Simulation summary

1. RbRa2Nb3O10 (rubidium radium niobium oxide) (#8): DFT-HSE06 magnetization M 0.0 Bohr magnetons per atom
2. Gd2ZnS4 (gadolinium zinc sulfide) (#7): DFT-PBE magnetization M 0.0 Bohr magnetons per atom
3. Hf-In-Pb compound Hf6InPb (#123): DFT-r2SCAN magnetization M 0.0 Bohr magnetons per atom
4. Rb2RhO2 (rubidium rhodium oxide) (#12): DFT-r2SCAN (remark: the magnetic order is undecided) magnetization M 0.0 Bohr magnetons per atom
5. Be3Al2C3 (beryllium aluminum carbide) (#194): DFT-PBE magnetization M 0.0 Bohr magnetons per atom
6. FeSbO4 (#30): r2SCAN+rVV10 magnetization M 0.0 Bohr magnetons per atom
7. rock-salt LaO (Fm-3m): r2SCAN+rVV10 magnetization M 0.0 Bohr magnetons per atom
8. KBeAlF6 (potassium beryllium aluminum fluoride) (#5): r2SCAN+rVV10 magnetization M 0.0 Bohr magnetons per atom
9. Sr2NiFe2N3 (C2/c): DFT-PBE magnetization M 0.0 Bohr magnetons per atom
10. Cs4MnS4 (cesium manganese sulfide) (#2): DFT-r2SCAN magnetization M 0.0 Bohr magnetons per atom
11. Si2I2Br3 (#2): r2SCAN+D4 magnetization M 0.0 Bohr magnetons per atom
12. FeF3 (iron fluoride) (#140): r2SCAN+U magnetization M 0.0 Bohr magnetons per atom